Calculated properties

According to r2SCAN on r2SCAN+rVV10 geometries, a surface O atom (bonded to 2 Hf, and to Ti of the adsorbate; 0.2 Å above the adsorbate-free surface's top heavy atom) beside reacted TiI4 (split into I3Ti (on Hf and O) and I (on Hf)) on clean monoclinic HfO2(-111) surface (coverage 0.76 per nm²) (remark: other products may be lower) has a ground-state q_Bader(O) of -1.17 e and a Bader charge of O with the core hole (hole charge included) of -0.75 e.
According to DFT-r2SCAN, Hf on Zr's site next to interstitial O in monoclinic ZrO2 (P21/c) (charge +2) has a Bader partial charge q on one oxygen atom lying 3.5 Å from the defect center of -1.35 e, a Bader partial charge q on one oxygen atom lying 4.0 Å from the defect center of -1.34 e, a Bader partial charge q on one oxygen atom lying 4.3 Å from the defect center of -1.36 e and a Bader partial charge q on one oxygen atom lying 5.1 Å from the defect center of -1.34 e.
At the DFT-r2SCAN level, a defect pair of a sulfur-on-oxygen substitution and a lithium-on-gallium substitution in β-Ga2O3 (C2/m, #12) (charge +2, on the Ga site with 6 O at 1.94 to 2.07 Å and the O site with 4 Ga at 1.87 to 2.07 Å) shows a Bader partial charge q on one oxygen atom lying 4.0 Å from the defect center of -1.29 e.